HSEsol gives tetragonal Rb2BaSiSe4 (No. 121) a theoretical band gap E_g of 2.87 eV.
MACE-MPA-0 (machine-learned potential) predicts that tetragonal AgCuTeO4 (No. 82) (remark: doubtful: it relaxed to a cell whose proportions differ from the given one's by over 8%; without LO-TO splitting) has an ω_max(Γ) of 609 cm-1.
PET-OMAD-S (machine-learned potential) gives hexagonal RbBeP (No. 194) an elastic constant C44 of 22.28 GPa, an isotropic Poisson ratio (VRH) of 0.174, a longitudinal sound velocity v_l (polycrystalline) of 5.279 km s⁻¹, a polycrystalline transverse sound velocity of 3.317 km s⁻¹ and a Debye temperature (elastic) of 389.7 K.
r2SCAN gives tetragonal Pt4NiAg (No. 123) (spins alternating (100) planes) a N(E) within ~0.4 eV of E_F of 0.948 states/eV per atom, a maximum site-projected spin moment of 0.997 μ_B and a relative energy E_rel (FM-initialized state taken as zero) of 79.70 meV per Ni atom.